{"formula": "YTe2", "sg": "C2/m", "xc": "HSE06 hybrid DFT", "calculated Eg [eV]": 0.8}
{"formula": "Na2Tl5Ag3Mg2Hg2S14", "sg": "C2/m", "xc": "r2SCAN meta-GGA", "calculated Eg [eV]": 0.0}